## MnHfO₄ in P2/c, (010) face, film 10.3 angstroms in thickness
HSE results
remark: not the ground state
computed band-gap energy: 2.63 eV

## K2PdF4 in C2/m, (110) surface, 15.0 Å film
LDA results
surface formation energy: 0.45 J/m²